DFT results

calcium hexaboride in Pm-3m, #221
functional: PBE0
isotropic shear modulus: 91.6 GPa
aggregate Young's modulus: 230 GPa
isotropic Poisson's ratio: 0.255
elastic stiffness constant C11: 460 GPa
elastic stiffness constant C12: 4.7 GPa
elastic stiffness constant C13: 4.7 GPa
experiment: Young's modulus = 451 GPa (CaB6 type)